DFT-r2SCAN run on a random hcp Ru0.917Al0.083 alloy (remark: this method probably overstates the magnetism) finished: mean Bader charge of Ru = -0.19 e, mean Bader charge of Al = 2.04 e
DFT-r2SCAN run on cubic RuAl (space group Pm3̄m) finished: mean Bader charge of Ru = -2.05 e, mean Bader charge of Al = 2.05 e
DFT-r2SCAN run on random hcp Ru0.917W0.083 alloy finished: mean Bader charge of Ru = -0.08 e, mean Bader charge of W = 0.87 e